{"formula": "the reaction AlH(CH3)2* → AlH(CH3)* + CH3* on Al-terminated RuAl(100) precovered with 11.2 CO per nm²", "case": "1.07 nm² cell", "xc": "RPBE//rev-vdW-DF2", "remark": "the layer rearranges into a higher form than its reference, and a lower one may exist; the barrier may be too low, as DFT didn't follow the whole path; it binds differently on the clean surface", "TS energy shift, covered minus clean surface, gas-referenced [eV]": 3.96}
{"formula": "quartz (SiO₂)", "sg": "P3₂21, #154", "case": "Ge_{Si}–Naᵢ center, charge 0, spin 1/2, about C1 symmetry, nucleus: O with 1 Si at 1.60 Å, 1 Ge at 1.85 Å and 1 Na at 2.19 Å, 1.85 Å from the atom with the most spin", "xc": "PBEsol on HSE06 geometries", "remark": "this charge is never the stable one", "Fermi contact hyperfine coupling a_iso of ¹⁷O [MHz]": -35.8, "¹⁷O anisotropic hfi parameter (A∥ − a)/2 [MHz]": -5.06, "oxygen-17 quadrupole coupling constant (QCC) [MHz]": -5.78, "Voronoi spin population of the atom [electrons]": 0.034}
{"formula": "gaseous BHCl", "case": "name: chlorohydridoboron", "xc": "binary-encounter-Bethe (BEB) theory on G0W0 levels//ωB97X-D3(BJ)", "remark": "not checked against measurements", "electron-impact total ionization cross section (TICS) at 70 eV [Å²]": 5.79, "electron-impact total ionization cross section (TICS) at 100 eV [Å²]": 5.50, "electron-impact total ionization cross section (TICS) at 200 eV [Å²]": 4.19, "electron-impact total ionization cross section (TICS) at 500 eV [Å²]": 2.38, "electron-impact total ionization cross section (TICS) at 1000 eV [Å²]": 1.42}
{"formula": "β-Si₃N₄(101̄0) functionalized with NH₂ at 4.5/nm² and NH at 4.5/nm²", "case": "band of the Si-N stretch of NH bonded to Hf and Si (mixed with the Si-N stretch of NH2 bonded to Si; one mode per cell) at the reacting site after the step N-H* + HfCl4 → N-HfCl3* + HCl, 1.3 nm² per periodic cell", "xc": "rev-vdW-DF2", "remark": "not checked against measurements; the product may have lower forms", "surface-normal component of the infrared intensity per cell [km/mol]": 90}
{"formula": "an O vacancy holding one H in amorphous In-W oxide (In:W = 14:1)", "case": "mean over sites", "xc": "HSE06 (relaxed in HSE06) + transition-state theory with r2SCAN prefactors", "remark": "a learned potential made the glass; not checked against measurements; only 6 of 12 sites gave a value; in r2SCAN it would probably ionise first at most sites", "log10 k_hop(100 °C) in s⁻¹, minimum-E_a transfer of H from a metal cation to a lattice oxygen giving OH, charge state +1": -3.8, "log10 k_hop(250 °C) in s⁻¹, minimum-E_a transfer of H from a metal cation to a lattice oxygen giving OH, charge state +1": 1.0, "log10 k_hop(400 °C) in s⁻¹, minimum-E_a transfer of H from a metal cation to a lattice oxygen giving OH, charge state +1": 3.8}
{"formula": "silicon dangling bond with three silicon neighbors after oxygen addition, close to the interface of HfSiO₄ with Si(001)", "case": "0.6 Å deep in Si, interface 2, bottom Si(001)/HfSiO₄ interface", "xc": "DFT-HSE06", "remark": "one site in one model; the site was built around H, so may be tight; a lower structure may be missing; the passivant also bonds to other atoms; includes a wider rearrangement of the stack; not checked against measurements", "passivation reaction energy ΔE_r (products minus reactants, O₂ molecules as the atom reservoir, E_F at mid-gap of Si) [eV]": -2.76, "passivation ΔE (exothermic negative) for reaction with H₂O giving off H₂, Fermi level at gap center of silicon [eV]": -0.15}
{"formula": "gas-phase dissociation BMe3(SMe2)⁺ → BMe2(SMe2)⁺ + CH3", "xc": "ωB97M-V//ωB97X-D3(BJ)", "remark": "not checked against measurements", "0 K dissociation energy [eV]": 0.21}
{"formula": "surface-hydroxylated m-ZrO₂(1̄11) (4.5 OH_br/nm²)", "case": "C atom (bonded to H, N and 2 C; C-N 1.48 Å, C-C 1.53 to 1.54 Å) of intact adsorbed SiH3(NiPr2), adsorbed at a surface density of 0.75 × 10¹⁴ per cm²", "xc": "HSE06 ΔSCF on r2SCAN+rVV10 geometries", "remark": "not checked against measurements; a bond of the surface opens", "core-level C 1s binding-energy shift (relative to C bonded to H, N and 2 C in gaseous SiH3(NiPr2)) [eV]": -1.41}
{"formula": "R3m InGaZnO₄ with 11.1% of the In atoms replaced by Te (1.4×10²¹ cm⁻³)", "case": "non-SOC calculation, crystal with distinct Ga and Zn layers, ordered array of charge-neutral dopants, local symmetry C_s, undoped lattice constants from r2SCAN", "xc": "HSE06 on r2SCAN geometries", "remark": "not checked against measurements; another form is close in energy, and other methods may prefer it", "Fermi level relative to the conduction band minimum [eV]": 1.095}
{"formula": "surface reaction CH₃CHCH₂N(CH₃)CH₃* → CH₃N(CH₃)CH₂CHCH₂* + H* over θ-CuAl₂(101) (Al/Cu termination)", "xc": "optB88-vdW//rev-vdW-DF2", "remark": "not checked against measurements", "ΔE_rxn (species adsorbed separately) [eV]": 0.33}
{"formula": "borophosphosilicate glass with three B and two P to 14 Si (modelled as Si28B6P4O75)", "case": "reaction B-O + HBr → B-Br + H-O of one molecule with one B-O bond, at one 1.36 Å bond picked as typical, with the attacked B bonded to 3 O, and the leaving O to 1 B and 1 Si at an angle of 137° to the bond, in the product", "xc": "r2SCAN+rVV10", "remark": "the glass is a bond-switching model; the attacked bond doesn't fully break", "d(B–O) between the attacked and leaving atoms [Å]": 1.55, "r(B_attacked–Br_molecule) [Å]": 2.19, "distance between the attacking molecule's bromine and the transferring hydrogen [Å]": 2.83, "interatomic distance between the departing O and the migrating H [Å]": 1.04}
{"formula": "La_Al near the a-Al₂O₃/a-InGa₃Zn₂O₈ interface", "case": "at a depth of 0.4 Å in amorphous InGa₃Zn₂O₈ from interface 1, 5-fold coordinated by O", "xc": "DFT-r2SCAN", "remark": "one site in one model; shallow levels aren't counted; includes a wider rearrangement of the stack", "lowest-formation-energy charge state with the Fermi level at the valence band edge of amorphous InGa₃Zn₂O₈ [e]": 2, "stable charge state at the CBM of amorphous InGa₃Zn₂O₈ [e]": 0.00}